Calculated properties

rVV10 gives ZnPb₂I₆ in C2/m a bulk modulus B0 of 16 GPa. DFT-HSE06 gives MgZrIrCu in F-43m a theoretical E_gap of 0.00 eV. DFT-r2SCAN predicts that scheelite-type scandium vanadate (biaxially strained by +1.5% in the (001) plane, cell otherwise fixed) has a lowest optical phonon frequency at Γ (imaginary shown as negative) of 175.4 cm⁻¹, an average electronic part of the relative permittivity of 5.497, a zero-frequency electronic refractive index (directional average) of 2.345 and a linear birefringence (e-ray index minus o-ray index) of -0.165. DFT-PBEsol predicts that GaTlF6 in R-3 (remark: doubtful) has a theoretical E_gap of 2.87 eV. MACE-MPA-0 (machine-learned potential) predicts that TiVWN3 in P-6 has a cell volume per atom of 9.5 Å3/atom. MS2 predicts that YTiB₄ in Immm (using the YZrB₄ cell parameters) has a N(E) within ~0.2 eV of EF of 0.264 states/eV per atom. DFT-PBEsol predicts that LaLuCo₂Si₂ in Imma (uniaxial strain ε = -1.2% along [100]) (remark: doubtful: two programs disagree under PBEsol) has a uniaxial stress σ (positive in tension) of -1.549 GPa. DFT-PBEsol predicts that Ti₃Zn in I4/mmm has a lowest optical phonon frequency at Γ (imaginary shown as negative) of 170.0 cm⁻¹, a phonon contribution to the basal-plane electrical resistivity at 300 K of 48.07 μΩ cm, a ρph(300 K) along c of 55.11 μΩ cm, an electron-phonon coupling constant λ of 0.388 and a mean free path of electrons at 300 K of 3.630 nm.